Ca4Cl5Sb [Immm] | BLYP | lowest zone-centre optic mode frequency (negative when imaginary): 18.39 1/cm
GaHf2 [I4/mmm] | r²SCAN | basal-plane ρλ: 12.95 10⁻¹⁶ Ω m² | ρλ along the c-axis: 47.01 10⁻¹⁶ Ω m²